Calculations on ZrGeTeSe3 (Cmc21) with r2SCAN+rVV10 yield an rms vibrational amplitude of Te in the a direction at 298 K of 0.104 Å, an RMS atomic displacement (Te, b axis, 298 K) of 0.121 Å, a square root of the c-axis mean-square displacement (MSD) of Te at 298 K of 0.095 Å, an rms vibrational amplitude of Se in the a direction at 298 K of 0.096 Å, an RMS atomic displacement (Se, b axis, 298 K) of 0.106 Å and a square root of the c-axis mean-square displacement (MSD) of Se at 298 K of 0.103 Å.
Calculations on YPt4In4 intermetallic (P6_3/mmc) with r2SCAN meta-GGA yield a square root of the c-axis mean-square displacement (MSD) of Y at 298 K of 0.071 Å, a root-mean-square displacement of yttrium perpendicular to the c axis at 298 K of 0.078 Å, a square root of the c-axis mean-square displacement (MSD) of Pt at 298 K of 0.079 Å, a root-mean-square displacement of platinum perpendicular to the c axis at 298 K of 0.085 Å, a square root of the c-axis mean-square displacement (MSD) of In at 298 K of 0.087 Å and a root-mean-square displacement of indium perpendicular to the c axis at 298 K of 0.085 Å.
With r2SCAN meta-GGA, we obtain for beta-K2SO4-type Cs2SeO4 an rms vibrational amplitude of Cs in the a direction at 298 K of 0.147 Å, an RMS atomic displacement (Cs, b axis, 298 K) of 0.152 Å, a square root of the c-axis mean-square displacement (MSD) of Cs at 298 K of 0.149 Å, an rms vibrational amplitude of Se in the a direction at 298 K of 0.120 Å, an RMS atomic displacement (Se, b axis, 298 K) of 0.125 Å and a square root of the c-axis mean-square displacement (MSD) of Se at 298 K of 0.120 Å.
Calculations on Ba7Ti2Ta4O21 (R-3m) with r2SCAN meta-GGA yield a square root of the c-axis mean-square displacement (MSD) of O at 298 K of 0.085 Å and a root-mean-square displacement of oxygen perpendicular to the c axis at 298 K of 0.087 Å.
With r2SCAN meta-GGA, we obtain for Mn3Sn2 intermetallic (Pnma) an rms vibrational amplitude of Mn in the a direction at 298 K of 0.087 Å, an RMS atomic displacement (Mn, b axis, 298 K) of 0.078 Å, a square root of the c-axis mean-square displacement (MSD) of Mn at 298 K of 0.092 Å, an rms vibrational amplitude of Sn in the a direction at 298 K of 0.088 Å, an RMS atomic displacement (Sn, b axis, 298 K) of 0.093 Å and a square root of the c-axis mean-square displacement (MSD) of Sn at 298 K of 0.087 Å.
Calculations on BaSiP2 (C2/c) with r2SCAN+rVV10 yield an rms vibrational amplitude of Ba in the a direction at 298 K of 0.124 Å, an RMS atomic displacement (Ba, b axis, 298 K) of 0.124 Å, a square root of the c-axis mean-square displacement (MSD) of Ba at 298 K of 0.102 Å, an rms vibrational amplitude of Si in the a direction at 298 K of 0.084 Å, an RMS atomic displacement (Si, b axis, 298 K) of 0.084 Å and a square root of the c-axis mean-square displacement (MSD) of Si at 298 K of 0.085 Å.
Calculations on Sr2Ni(SeO3)2Cl2 (P2_1/c) with r2SCAN+U yield an rms vibrational amplitude of Sr in the a direction at 298 K of 0.113 Å, an RMS atomic displacement (Sr, b axis, 298 K) of 0.098 Å, a square root of the c-axis mean-square displacement (MSD) of Sr at 298 K of 0.104 Å, an rms vibrational amplitude of Ni in the a direction at 298 K of 0.076 Å, an RMS atomic displacement (Ni, b axis, 298 K) of 0.097 Å and a square root of the c-axis mean-square displacement (MSD) of Ni at 298 K of 0.090 Å.
Calculations on SrCa5S6 (strontium calcium sulfide) (C2/m) with r2SCAN meta-GGA yield an rms vibrational amplitude of Sr in the a direction at 298 K of 0.086 Å, an RMS atomic displacement (Sr, b axis, 298 K) of 0.086 Å, a square root of the c-axis mean-square displacement (MSD) of Sr at 298 K of 0.086 Å, an rms vibrational amplitude of Ca in the a direction at 298 K of 0.091 Å, an RMS atomic displacement (Ca, b axis, 298 K) of 0.091 Å and a square root of the c-axis mean-square displacement (MSD) of Ca at 298 K of 0.091 Å.
With r2SCAN meta-GGA, we obtain for Mg2Pt3O8 (magnesium platinum oxide) (C2/m) an rms vibrational amplitude of Mg in the a direction at 298 K of 0.080 Å, an RMS atomic displacement (Mg, b axis, 298 K) of 0.076 Å, a square root of the c-axis mean-square displacement (MSD) of Mg at 298 K of 0.081 Å, an rms vibrational amplitude of Pt in the a direction at 298 K of 0.069 Å, an RMS atomic displacement (Pt, b axis, 298 K) of 0.054 Å and a square root of the c-axis mean-square displacement (MSD) of Pt at 298 K of 0.055 Å.
With r2SCAN+U, we obtain for CoIn2SnO6 (R3) a square root of the c-axis mean-square displacement (MSD) of Co at 298 K of 0.081 Å, a root-mean-square displacement of cobalt perpendicular to the c axis at 298 K of 0.068 Å, a square root of the c-axis mean-square displacement (MSD) of In at 298 K of 0.070 Å, a root-mean-square displacement of indium perpendicular to the c axis at 298 K of 0.062 Å, a square root of the c-axis mean-square displacement (MSD) of Sn at 298 K of 0.063 Å and a root-mean-square displacement of tin perpendicular to the c axis at 298 K of 0.058 Å.
With r2SCAN meta-GGA, we obtain for TiMoC2 (titanium molybdenum carbide) (R3m) a square root of the c-axis mean-square displacement (MSD) of Ti at 298 K of 0.047 Å, a root-mean-square displacement of titanium perpendicular to the c axis at 298 K of 0.049 Å, a square root of the c-axis mean-square displacement (MSD) of Mo at 298 K of 0.039 Å, a root-mean-square displacement of molybdenum perpendicular to the c axis at 298 K of 0.041 Å, a square root of the c-axis mean-square displacement (MSD) of C at 298 K of 0.056 Å and a root-mean-square displacement of carbon perpendicular to the c axis at 298 K of 0.056 Å.
With r2SCAN meta-GGA, we obtain for KLiBeF4 (potassium lithium beryllium fluoride) (P6_3) a square root of the c-axis mean-square displacement (MSD) of F at 298 K of 0.193 Å and a root-mean-square displacement of fluorine perpendicular to the c axis at 298 K of 0.169 Å.